Computed values

1. SnGeS2 (Pmc21), sheet, 1 layer: PET-OMAD-S (machine-learned potential) (remark: doubtful: it includes the strain energy of another functional's geometry) energy of formation -0.30 eV per atom
2. rhombohedral GeSb2SeTe3 (R3m), two-dimensional crystal, 1 layer thick: DFT (PBE) (remark: doubtful: it includes the strain energy of another functional's geometry) energy of formation -0.12 eV per atom
3. CsPbBrCl2 perovskite (P4/mmm): PET-OMAD-S (machine-learned potential) energy of formation -1.49 eV per atom
4. rock-salt LiCl (Fm-3m): DFT (PBEsol) energy of formation -1.89 eV per atom [experiment: formation enthalpy -408 kJ/mol (298 K)]
5. Zr3CN2 (P21/m): PET-OMat-S (machine-learned potential) energy of formation -1.56 eV per atom
6. cubic PdSbSe (P213): revTPSS (remark: doubtful: it includes the strain energy of another functional's geometry) energy of formation -0.40 eV per atom
7. tetragonal Mg2CdPbF8 (I4/mmm): DFT (r2SCAN) (remark: doubtful: it includes the strain energy of another functional's geometry) energy of formation -3.03 eV per atom
8. monoclinic Co3Ni2Si10 (C2/m): r2SCAN+rVV10 (remark: doubtful: it includes the strain energy of another functional's geometry) energy of formation -0.44 eV per atom
9. rhombohedral Ta2WN3 (R32): MACE-MPA-0 (machine-learned potential) energy of formation -0.80 eV per atom
10. LaYScAlO6 (I-4): DFT (PBEsol) energy of formation -3.49 eV per atom
11. monoclinic Cs7K5In2As6 (Pm): r2SCAN+D3(BJ)-ATM (remark: doubtful: it includes the strain energy of another functional's geometry) energy of formation -0.55 eV per atom
12. trigonal B4N3P (P3m1): DFT (PBEsol) energy of formation -0.73 eV per atom
13. orthorhombic lanthanum tritelluride (Cmcm): SevenNet-0 (machine-learned potential) (remark: doubtful: it includes the strain energy of another functional's geometry) energy of formation -1.09 eV per atom
14. alpha-SnO (P4/nmm): r2SCAN+rVV10 energy of formation -1.43 eV per atom [experiment: formation enthalpy -68.4 kcal/mol (single crystal, 298 K)]
15. trigonal In2GaP2As (P3m1): DFT (PBEsol) energy of formation -0.21 eV per atom
16. Cd8Se3STe4 (P3m1): DFT (PBE) (remark: doubtful: it includes the strain energy of another functional's geometry) energy of formation -0.51 eV per atom